- ScHfAg [C2/m]: DFT-r2SCAN interband ε2 (3 eV) 13, interband ε2 (5 eV) 5.1
- GaZnZr [P6_3/mmc]: DFT-r2SCAN mean interband ε2 from 800 to 2500 nm 21
- MgLi3Na3Br8 [R-3m]: r²SCAN+rVV10 formation energy -1.7 eV/atom
- Ir2VTaCa [I-4m2]: DFT-r2SCAN reflectance (450 nm) 42 %, reflectance (550 nm) 45 %, reflectance (633 nm) 45 %, reflectance (650 nm) 45 %
- InGa2Sn2 [I4/mmm], 119Sn Mössbauer spectrum: DFT-r2SCAN isomer shift against CaSnO3 or SnO2 (Sn) 2.53 mm/s, quadrupole splitting (Sn) 0.66 mm/s, field gradient Vzz (Sn) -8.01 ×10²¹ V/m², field gradient's asymmetry (Sn) 0.00
- SrPb2B2O6 [P-3]: r²SCAN+rVV10 distance to the next valence band 0.24 eV
- Fe3Mn [Pm-3n]: DFT-r2SCAN net magnetic moment 1.2 μB/atom
- Zn2NiMn [Fm-3m]: DFT-r2SCAN unscreened plasma energy of free electrons 6.56 eV, lowest plasmon 13.94 eV, plasmonic quality −ε1/ε2 at 633 nm 0.34, sunlight absorbed by an opaque piece 40 %, daylight through a 10 nm film 38 %, mean interband ε2 from 800 to 2500 nm 8.5
- Fr2NaCeBr6 [Fm-3m]: DFT-HSE06 computed least direct gap 4.81 eV
- Rb3SrB2O6 [P-3m1]: DFT-HSE06 sizes of the largest moments within atomic spheres (O) 0.12 μB
- ZrCoPdIn [F-43m]: DFT-r2SCAN log moment slope with log volume 0.63, hydrostatic bulk modulus 144 GPa
- Bi2IrCa [P4/nmm]: r²SCAN+rVV10 interband ε2 (3 eV) 9.3, interband ε2 (5 eV) 8.6
- AlBiBaS4 [P2_1/m]: r²SCAN+rVV10 field gradient Vzz (Ba) -6.44 ×10²¹ V/m², field gradient's asymmetry (Ba) 0.18, quadrupole coupling size (Ba) 36.8 MHz, highest NQR line (Ba) 18.5 MHz, field gradient Vzz (Bi) 24.3 ×10²¹ V/m², field gradient's asymmetry (Bi) 0.72
- C7H3CdNO4 [P2_1/c]: r²SCAN+rVV10 hole density of states mass 13 m_e, effective density of valence states at 300 K 1.1e+21 per cm³, distance to the next valence band 0.00 eV
- half-Heusler PbAuDy: DFT-r2SCAN interband ε2 (0.5 eV) 8.6, interband ε2 (0.75 eV) 11, interband ε2 (1 eV) 12, interband ε2 (1.25 eV) 15, interband ε2 (1.5 eV) 26, interband ε2 (2 eV) 32
- SnFeNi2O6 [R3]: r²SCAN+U sizes of spin moments (with spin-orbit coupling, Ni) 1.44 μB, sizes of spin moments (with spin-orbit coupling, Fe) 3.97 μB, net spin moment (with spin-orbit coupling) 2.00 μB per formula unit
- NpNa2KI6 [R3]: r²SCAN+rVV10 shifted to the HSE06 gap refractive index at long wavelengths 1.81, electronic permittivity 3.28, refractive index at 589 nm 1.85, birefringence at long wavelengths 0.019, birefringence at 589 nm 0.024, Abbe number 28
- rhombohedral perovskite praseodymium orthoaluminate: DFT-r2SCAN mean electron effective mass 0.71 m_e
- HfRhIrZn [F-43m]: DFT-r2SCAN volume 15 Å³/atom
- Tl3LiF6 [Fm-3m]: DFT-r2SCAN mean electron effective mass 3.10 m_e
- Cs2NpV3F12 [R-3m]: r²SCAN+U net magnetic moment 0.7 μB/atom
- PtTi10Sb5 [I422]: DFT-r2SCAN bulk modulus 134 GPa
- InLaSr2Se5 [Cmc2_1]: r²SCAN+rVV10 nearest neighbours (In–Se) 2.52 Å, nearest neighbours (La–Se) 2.90 Å, nearest neighbours (Sr–Se) 3.17 Å
- BaB2S4 [Cc]: DFT-r2SCAN electrons per atom (filled shells, Ba 5p) 6.0, band centre from the valence band top (filled shells, Ba 5p) -12.07 eV, electrons per atom (filled shells, B 2p) 2.3, electrons per atom (filled shells, S 3p) 4.6, band centre from the valence band top (filled shells, S 3p) -2.31 eV
- C16H28Co2N2O22P4 [P-1]: r²SCAN+rVV10 electron density of states mass 6.1 m_e, effective density of conduction states at 300 K 3.8e+20 per cm³, distance to the next conduction band of its spin 0.13 eV, hole density of states mass 29 m_e, effective density of valence states at 300 K 3.9e+21 per cm³, distance to the next valence band of its spin 0.02 eV
- Pt2Zr2Hf3 [C2/m]: DFT-r2SCAN width of hyperbolic range 0.00 eV, mean interband ε2 from 800 to 2500 nm 41
- K4Cr2O7 [C2]: r²SCAN+U shifted to the HSE06 gap computed onset above band gap 0.00 eV, onset of direct absorption at 10 per μm 2.44 eV, direct absorption at 589 nm 0.00 per μm, efficiency of an ideal solar cell 0.5 μm thick by direct absorption 10.8 %
- LuNi2B2C (lutetium nickel borocarbide) [I4/mmm]: DFT-r2SCAN interband ε2 (0.5 eV) 12, interband ε2 (0.75 eV) 13, interband ε2 (1 eV) 22, interband ε2 (1.25 eV) 21, interband ε2 (1.5 eV) 21, interband ε2 (2 eV) 18
- Rh2FeTi [P4/mmm]: DFT-r2SCAN density 9.33 g/cm³
- Hg2Pt [P4/mmm]: DFT-r2SCAN bulk modulus 100 GPa
- PtNi4Sc5 [P4/mmm]: DFT-r2SCAN formation energy -0.6 eV/atom
- Cu2MgSr6 [Immm]: DFT-r2SCAN states at the Fermi level 0.91 per eV per atom